| Crystal | System | Method | Remark | Shortest bond from adsorbate P to surface Ni [angstrom] |
|---|---|---|---|---|
| PH3 on an otherwise clean Ni(100) surface | 1.04 intact molecules per nm² | RPBE | at best metastable, as a reacted form is lower in r2SCAN+rVV10 | 2.15 |